compound & case & method & remark & formation energy of the O-deficient interface from the stoichiometric one, referenced to O₂ at 0 K without correction [eV per O removed] \\
\hline
short-circuited CoSi₂(001)/Hf₀.₅Zr₀.₅O₂(001)/CoSi₂(001) capacitor with a ferroelectric Pca2_1 film and Si-terminated electrodes & 8 cation planes thick, ordered alloy, fluorite-type CoSi2 strained to fit the film, abrupt single-domain model, polarization counted from cubic fluorite, with 1 O removed for each outermost cation at its top interface, polarized away from the top interface & RPBE on r2SCAN+rVV10 geometries & not checked against measurements; the electrode is strained by up to 5.1%; includes any change in the interface's reconstruction & 3.23 \\